WTa2 (11-20) (P-3m1), 9.1 Å thick film | optB88-vdW | calculated energy band gap 0.0 eV
CuCr2Te4 (I41/amd) | PBEsol+DMFT | largest long-lived d-shell local moment in the paramagnetic state 3.335 μ_B | largest instantaneous d-shell moment m_inst 3.554 μ_B
NbTaMg4O9 (P3c1) | PBEsol | ΔE_mix vs. P-3c1 Mg4Ta2O9 and P-3c1 Mg4Nb2O9 -0.493 meV per atom
BiYO4 (001) (P2/c), 8.2 Å thick film | r²SCAN+D3(BJ) | electron affinity 6.0 eV
ordered CuGa0.5Al0.5O2 (Pmma), neutral vacant Ga site, 32-atom supercell | SCAN+rVV10 | total spin magnetic moment of the cell 3 μ_B | maximum atom-resolved spin moment 0.256 μ_B
Ba5Se2S2Te (Immm) | HSE06 | density 4.724 g/cm3 | avg. NN distance r_NN 3.251 angstrom | lattice constant a 4.673 angstrom | b 6.659 angstrom | cell parameter along the c axis 23.41 angstrom | mean nearest-neighbour (NN) distance of selenium for a coordination number of 6 3.307 angstrom
Al3Ga4N7 (Cm), In replacing Ga (site 4 of 4), 1 out of 8 | HSE06 (remark: doubtful: it includes the strain energy of another functional's geometry) | substitution energy 1.7 eV
AlNb2Zr (P4/mmm), In replacing Al, 1 out of 8 | HSE06 | substitution energy 0.5 eV
ordered NbSe0.75S1.25 (Cm) | r²SCAN-L (remark: doubtful: it includes the strain energy of another functional's geometry) | ΔE_mix vs. P-3m1 NbSe2 and P-3m1 NbS2 -0.553 meV per atom
Ga3AlMn3YO12 (R-3) | PBEsol (remark: not the ground state) | net spin moment 0.6 μB/atom
ordered GaGeTe0.5S0.5 (P2/m) | rev-vdW-DF2 | heat of formation -0.3 eV per atom
Ni4Fe3Mn3 (110) (P4/mmm), 6.9 Å thick film | r2SCAN | net spin moment 2.2 μB/atom
Mo2W3Nb2 (R-3m), neutral vacant Nb site, 28-atom cell, chemical potentials of the pure elements | HSE06 (remark: doubtful: it includes the strain energy of another functional's geometry) | formation energy E_f 4.7 eV
Y4RuPt3 (P4/mmm), (110) surface, 7.3 Å film | HSE06 (remark: doubtful) | D(E) averaged from about 0.2 eV below to about 0.2 eV above E_F 0.623 states/eV per atom
AlCuPt (110) (F-43m), 6.1 Å thick film | vdW-DF3-opt1 (remark: doubtful: it includes the strain energy of another functional's geometry) | surface energy per unit area 1.4 J/m^2
PbSnSSe (R3m), neutral S vacancy (next to 6 Pb), 32-atom cell, from the pure elements | PET-MAD-S 1.6 (machine-learned potential) | formation energy E_f 2.5 eV
Ti2ZrN3 (P-3m1), neutral vacant Zr site, 48-atom supercell | HSE06 | D(E) averaged from about 0.4 eV below to about 0.4 eV above E_F 0.292 states/eV per atom
AlAgYCa (F-43m), neutral vacant Ag site, 32-atom supercell | HSE06 | D(E) averaged from about 0.4 eV below to about 0.4 eV above E_F 0.461 states/eV per atom
Ga2Al3InTe3Se3 (Cm) | MS1 | calculated energy band gap 1.6 eV
Ru6TaTi (P4/mmm), neutral vacant Ru site (next to 8 Ru, 2 Ta and 2 Ti), 32-atom supercell | r2SCAN | D(E) averaged from about 0.4 eV below to about 0.4 eV above E_F 1.069 states/eV per atom
Sn4ZrS7Se3 (P3m1) | HSE06+D3(BJ) | calculated maximum bandgap in the neighbourhood of the Fermi energy 1.267 eV | calculated energy separation between the highest filled and lowest empty states 1.267 eV
Ga3AuV12 (Pmmm) | PBEsol | D(E) averaged from about 0.4 eV below to about 0.4 eV above E_F 1.378 states/eV per atom
ε-FeSi-type NiSi, Co replacing Ni, 1 out of 16 | r2SCAN (remark: doubtful: the average over energy may be far from the value at the Fermi level itself, and can even change the other way) | D(E) averaged from about 0.4 eV below to about 0.4 eV above E_F 0.316 states/eV per atom
ordered MgS0.5Se0.5 (010) (Pmmn), 5.3 Å thick film | SCAN | valence band maximum below the vacuum level 5.5 eV
SnCr4S8 (110) (F-43m), 10.6 Å thick film | TM | E_vac − E_F 5.0 eV
Zr4CSb2As, slab cut parallel to the (11-20) plane, approximately 7 Å thick | HSE06 | E_vac − E_F 4.0 eV
AlNi2Pt6, slab cut parallel to the (001) plane, ~8 Å thick, indexed on the ordered crystal's axes, outermost Pt replaced by Pd | r2SCAN | net spin moment 0.3 μB/atom
WAl5 (P6322), Pd substituting for Al (site 3 of 3), 1 in 30 | r²SCAN+SOC (remark: doubtful: it includes the strain energy of another functional's geometry) | substitution energy -0.7 eV
La2Se2HF (P-6m2) | r²SCAN+D3(BJ) | calculated maximum bandgap in the neighbourhood of the Fermi energy 2.215 eV | calculated energy separation between the highest filled and lowest empty states 2.215 eV
Pt3SnSSe7 (P3m1), neutral vacant Pt site (site 1 of 3), 36-atom supercell | r²SCAN+D3(BJ) | D(E) averaged from about 0.4 eV below to about 0.4 eV above E_F 0.185 states/eV per atom
PdSe (101) (P42/mmc), 9.5 Å thick film | r2SCAN | valence band maximum below the vacuum level 5.4 eV
Nb2Ni (C2/m) | HSE06 | calculated energy band gap 0.0 eV